Within DFT-HSE06, GaAlNi2Mn2Nb2 [P-4m2] (remark: doubtful: it includes the strain energy of another functional's geometry) is found to have an energy of mixing from NbMnNiAl and NbMnNiGa in the F-43m structure of -0.370 meV/atom.